r2SCAN meta-GGA gives Ca2Ni2GaC (space group Immm) a states at the Fermi level per eV per atom of its element (Ca 3d) of 0.19, a states at the Fermi level per eV per atom of its element (Ni 3d) of 0.49, a states at the Fermi level per eV per atom of its element (Ga 4s) of 0.019, a states at the Fermi level per eV per atom of its element (Ga 4p) of 0.38 and a states at the Fermi level per eV per atom of its element (C 2p) of 0.45.